Simulation summary

* WIr2Al (P4/mmm): PET-MAD-S 1.6 (machine-learned potential) ΔEf -0.64 eV/atom